DFT results

Q: What does HSE06, on the structure from r²SCAN+U, of the electrons alone, at long wavelengths give for monoclinic Mn3TiO8 (Pm, no. 6)?
A: The refractive index is 2.571 and the birefringence is 0.623.

Q: What does PBEsol, of the electrons alone, at long wavelengths give for rhombohedral La4Ti3O12 (R-3, no. 148)?
A: The refractive index is 2.470 and the birefringence is 0.163.

Task: estimate the r²SCAN0, of the electrons alone, at long wavelengths result for triclinic Na14Ho13F53 (P1, no. 1).
Answer: refractive index 1.432 and birefringence 0.019

Q: What does HSE06, on the structure from r²SCAN+U, of the electrons alone, at long wavelengths give for monoclinic Y2AlMoO6 (P2_1/c, no. 14)?
A: The refractive index is 2.068 and the birefringence is 0.039.